Calculated properties

Pd–Br bond scission on electron attachment to gas-phase PdBr giving Pd⁻ and neutral Br
functional: CCSD(T)//ωB97X-D3(BJ)
remark: not checked against measurements; includes a large, rough spin-orbit shift
thermochemical threshold at 0 K: 1.87 eV

zincblende silicon carbide, Cd at the Si position
functional: r²SCAN with HSE06 band edges
zero-phonon line (ZPL) for hole capture at q = -1: 1.26 eV
relaxation energy for hole capture in charge state -1: 0.24 eV
avg. phonon energy (h⁺ capture at q = -1): 72 meV
lower-bound estimate of the Huang–Rhys parameter S for hole trapping in charge state -1: 3.3
classical nonradiative hole-trapping barrier (defect charge -1 before capture): 1.11 eV
PL FWHM (300 K, hole capture, initial charge -1): 0.33 eV

amorphous Ta<sub>2</sub>O<sub>5</sub> film surface with an areal OH density of 4.7/nm², MoF6 adsorbed, surface cell area 1.27 nm²
functional: transition-state theory on ωB97M-V//r²SCAN+rVV10
remark: not checked against measurements; includes a surface proton's move; one patch of a glass that a learned potential made; the slab has a lower form
E<sub>a</sub>(molecular desorption, 250 °C) in the Arrhenius rate law: 1.43 eV
log10 of the molecular desorption rate constant in s⁻¹ at 150 °C: 0.9
log10 of the molecular desorption rate constant in s⁻¹ at 250 °C: 4.2
log10 of the molecular desorption rate constant in s⁻¹ at 350 °C: 6.4
log10 of the molecular desorption rate constant in s⁻¹ at 450 °C: 7.9

vacancy of N in free-standing monolayer ZrNCl (β)
functional: r²SCAN+rVV10+SOC
remark: such values missed their lab check
double donor level (+2/+1) above E<sub>v</sub>: 0.30 eV
double donor level (+2/+1) below E<sub>c</sub>: 1.89 eV
defect level ε(+2/+1) with respect to the vacuum level: -6.64 eV

amorphous InGaZnO4 of low density (4.75 g/cm³), In atom (neighbours O at 2.07, 2.10, 2.11, 2.12 and 2.24 Å; nearest metal Ga at 2.84 Å; 5.09 Å from the defect) at an O vacancy (charge +1; the missing O was bonded to 1 In and 2 Ga; nearest metals In at 1.8 Å, Ga at 1.8 Å, Ga at 2.8 Å, Ga at 3.2 Å and Zn at 3.6 Å)
functional: HSE06 on r²SCAN geometries
remark: a learned potential made the glass; this form is never the stable one in HSE06
integrated s spin density within the atom's PAW sphere: 0.008 electrons
p-electron spin moment of the atom within its PAW sphere: 0.005 electrons
d-orbital spin population in the atom's PAW sphere: 0.001 electrons

clean Si(001)-2×1, with its top layer of Sb, neutral Ge atom on Si's site, 2.36 nm² cell
functional: r²SCAN+rVV10
average Ge–host bond length for Ge in the second atomic layer: 2.50 angstrom
mean length of the Ge atom's bonds to the host (in the third atomic layer (between the dimer rows)): 2.41 Å
mean length of the Ge atom's bonds to the host (in the fourth atomic layer (between the dimer rows)): 2.41 Å
mean length of the Ge atom's bonds to the host (in the fourth atomic layer (under a dimer row)): 2.37 Å
d<sub>avg</sub> of the Ge–host bonds with Ge in atomic layer 6: 2.39 angstrom
mean length of the Ge atom's bonds to the host (in the ninth atomic layer): 2.39 Å

a Ge dangling bond (backed by two Ge and one O) near the interface of Al2O3 on Ge(001), 0.3 Å into the Ge from interface 2, the lower (001) face of Ge against Al2O3, total charge 0, reaction: Ge-H → bare Ge + H in a nearby bond
functional: RPBE + transition-state theory with a kT/h prefactor
remark: one path at one site in one model; not checked against measurements
decadic logarithm of the forward rate constant in 1/s, corrected for zero-point energy, at 125 °C: -4.4
decadic logarithm of the forward rate constant in 1/s, corrected for zero-point energy, at 400 °C: 2.9
common logarithm of the zero-point-corrected back-reaction rate in s⁻¹ at 125 °C: 9.0
common logarithm of the zero-point-corrected back-reaction rate in s⁻¹ at 400 °C: 10.9

clean W(110), MoCl5 adsorbed on a full inhibitor layer of diethyl disulfide (bound by Et2S2 → 2 C2H5S*; 2.7 per nm²), 1.48 nm² slab cell, gas phase at 10 Pa
functional: transition-state theory on r²SCAN+rVV10
remark: not checked against measurements; the inhibitors move aside, over an unknown barrier; with estimated vibrations
log10(equilibrium coverage) of the molecularly adsorbed species at 400 °C, as a fraction of sites and with reactions neglected: 0.0

Co(PF<sub>3</sub>)<sub>2</sub>* → Co(PF<sub>3</sub>)* + PF<sub>3</sub>* on Si-terminated CoSi<sub>2</sub>(111)
functional: RPBE//rev-vdW-DF2
activation energy from the adsorbed reactant: 0.76 eV

amorphous In-Ga oxide (In:Ga = 3:1), O atom (bonded to 4 In at 2.03 to 2.50 Å), defect-free, quenched sample 3
functional: r²SCAN with semicore states
remark: such values missed their lab check; a learned potential made the glass
¹⁷O quadrupolar coupling constant C_Q: 3.42 MHz

gaseous SnOI, name: iodooxotin
functional: binary-encounter-Bethe (BEB) theory on Hartree-Fock orbitals with an ωB97M-V threshold
remark: not checked against measurements
maximum total electron ionization cross section σ<sub>max</sub>: 10.3 Å²
electron impact energy at maximum σ<sub>ion</sub>: 58 eV

Si0.5Ge0.5(100)-(2×1), with one H on each dimer atom, etch step (*Ge)Si(OH)3 + H2O(g) → *GeH + Si(OH)4(g) (H2O breaking the last Si-Ge back bond; once the site has reacted with 2 H2O), at the Si that starts bonded to O at 1.63, O at 1.64, O at 1.64 and Ge at 2.39 Å, whose 2.39 Å bond breaks, 1.22 nm² cell
functional: HSE06-D3(BJ)//r²SCAN+rVV10
remark: r2SCAN+rVV10 missed its lab check on barriers; one random arrangement of the alloy
E<sub>a</sub> (from the adsorbed state): 1.22 eV
ΔE<sub>TS</sub> vs. isolated reactants: 0.79 eV